Calculated properties

At the RPA, on RPBE's structures level, a (0001) slab of WRu₇ in #187 shows an adsorption energy of CO in the RPA of -1.63 eV.

At the RPA, on RPBE's structures level, the (11-20) surface of ZrBeSi in P63/mmc shows an adsorption energy of CO in the RPA of -1.08 eV.

At the RPA, on RPBE's structures level, a (111) slab of NiAlSi in #216 shows an adsorption energy of CO in the RPA of -1.12 eV.

At the RPA, on RPBE's structures level, a (100) slab of Ti₃TaN₂ in #63 shows an adsorption energy of CO in the RPA of -2.29 eV.

According to RPA, on RPBE's structures, a (001) slab of Ni₆GaTe₂ in #107 has an adsorption energy of CO in the RPA of -0.88 eV.

At the RPA, on RPBE's structures level, a (001) slab of Y₂NiAl₄Si₂ in #139 shows an adsorption energy of CO in the RPA of -0.73 eV.

At the RPA, on RPBE's structures level, a (111) slab of Cu3Au-type PaIr₃ shows an adsorption energy of CO in the RPA of -1.69 eV.

At the RPA, on RPBE's structures level, a (001) slab of Ni₃ZnB₂ in #12 (sites: 1) shows an adsorption energy of CO in the RPA of -0.41 eV.

At the RPA, on RPBE's structures level, a (110) slab of CsCl-type PdIn shows an adsorption energy of CO in the RPA of -0.17 eV.

According to RPA, on RPBE's structures, a (101) slab of YPd₂Cu₂Ag in #44 (sites: 2) has an adsorption energy of CO in the RPA of -0.72 eV.

At the the study of adsorption in the RPA (on RPBE's orbitals and r2SCAN+rVV10's structures) level, the (010) surface of Ag3AsSe4 in Pmn21 (sites: 1) shows an adsorption energy of CO in the RPA of -0.07 eV.

According to RPA, on RPBE's structures, a (001) slab of Ti₆C₃O₂ in #12 has an adsorption energy of CO in the RPA of -1.22 eV.

According to RPA, on RPBE's structures, a (111) slab of CaF2-type NiSi₂ has an adsorption energy of CO in the RPA of 0.32 eV.

According to RPA, on RPBE's structures, a (101) slab of CaPdCu in #74 has an adsorption energy of CO in the RPA of -0.92 eV.

At the RPA, on RPBE's structures level, a (001) slab of ZrTiNi₂ in #38 shows an adsorption energy of CO in the RPA of -1.83 eV.

According to RPA, on RPBE's structures, the (001) surface of La4Ni3Ru in Pmm2 has an adsorption energy of CO in the RPA of -1.45 eV.

According to RPA, on RPBE's structures, a (001) slab of δ-NbNi₃ has an adsorption energy of CO in the RPA of -1.11 eV.

According to RPA, on RPBE's structures, a (001) slab of CaNiGa₆ in #123 (sites: 1) (remark: relaxed again to a volume 8% larger than its try's) has an adsorption energy of CO in the RPA of -0.26 eV.

According to RPA, on RPBE's structures, a (100) slab of Pd₂GaSb in #14 has an adsorption energy of CO in the RPA of -0.40 eV.

At the RPA, on RPBE's structures level, a (101̄0) slab of Pt₃Sb₄Te₂ in #157 (sites: 2) shows an adsorption energy of CO in the RPA of -0.78 eV.

According to RPA, on RPBE's structures, a (010) slab of MgIrSi in #62 has an adsorption energy of CO in the RPA of -1.42 eV.

At the RPA, on RPBE's structures level, a (001) slab of ZnTi₆N₄ in #63 shows an adsorption energy of CO in the RPA of -1.96 eV.

At the RPA, on RPBE's structures level, the (001) surface of YZr2N3 in I4/mmm shows an adsorption energy of CO in the RPA of -0.74 eV.

According to RPA, on RPBE's structures, the (001) surface of Ce2Ni3Ru3B4 in P2/m has an adsorption energy of CO in the RPA of -1.84 eV.